| compound | symmetry | system | experimental value | functional | remark | result |
|---|---|---|---|---|---|---|
| monoclinic hafnia | - | +2.4% biaxial strain parallel to (001) | - | PBEsol | - | E(ε) − E(0) 16.70 meV per atom; mean in-plane stress σ∥ (positive = tensile) 9.879 GPa |
| MnFe3Ni3Co | Pmm2 | at 6 GPa | - | PBEsol | - | cell parameter a 3.972 angstrom; length of lattice vector b 7.959 angstrom; unit-cell edge length c 5.377 angstrom; mass density 8.938 g/cm^3; mean distance to the closest neighbouring atom 2.375 angstrom; shortest Co–X distance (X in the first shell) 2.382 angstrom |
| ordered Ta0.25Nb0.75N | #25 | -3% biaxial strain parallel to (001) | - | LDA | - | density of states N(E) averaged over approximately EF ± 0.2 eV 0.202 states/eV per atom |
| LiPbH3 | Pm-3m | - | - | LAK | - | arithmetic mean of the Voigt and Reuss shear moduli 37.24 GPa; polycrystalline Young's modulus (Hill) 87.94 GPa; elastic constant C11 96.94 GPa; elastic constant C12 20.36 GPa; elastic constant C44 36.56 GPa |
| B4N3P | #187 | - | - | HSE06@PBE | - | theoretical minimum vertical band gap 0.369 eV |
| Ta3AlC2 | #194 | - | - | r2SCAN+rVV10 | doubtful: it includes the strain energy of another functional's geometry | E_form -0.7 eV per atom |
| zinc-blende FeN | F-43m | - | - | optB88-vdW | - | density of states N(E) averaged over approximately EF ± 0.2 eV 0.620 states/eV per atom; Fermi velocity averaged over the Fermi surface 3.763 10⁵ m/s |
| HgZnSnS4 | I-4 | -3% uniaxial strain along [110] | - | PBEsol | - | theoretical minimum vertical band gap 1.095 eV |
| O3-type sodium cobalt oxide | - | ε_[1-100] = +2.4%, uniaxial | - | r2SCAN | - | theoretical minimum vertical band gap 1.768 eV |
| Sc2In3GaN6 | #8 | -2.4% biaxial strain parallel to (001) | - | PET-MAD-S 1.6 (machine-learned potential) | - | cell volume per atom 11 Å³/atom |
| PdCo | C2/m | - | - | PBE | - | mass density 10.32 g/cm^3; mean distance to the closest neighbouring atom 2.538 angstrom; cell parameter a 8.937 angstrom; length of lattice vector b 2.680 angstrom; unit-cell edge length c 4.566 angstrom; conventional-cell β 103.3 degrees |
| TaNb | Cmmm | on the lattice of TaW | - | AM05 | - | theoretical band gap 0.0 eV |
| ZnSnO3 | R32 | - | - | LDA+U | without LO-TO splitting | highest optical phonon frequency at Γ 666 cm^-1 |
| Hf3Bi | P63/mmc | - | - | HSE06 | - | theoretical band gap 0.0 eV |
| BiRuO3 | #161 | +2.25% shear deformation between [0001] and [1-100] | - | LAK | - | density of states N(E) averaged over approximately EF ± 0.2 eV 0.610 states/eV per atom |
| tetragonal CsAuI3 | I4/mmm | +1.2% biaxial strain in the (100) plane | unstrained CsAuI3 (mixed-valence double perovskite, I4/mmm): band gap 1.31 eV (direct) | HSE06@PBE | - | theoretical band gap 1.2 eV |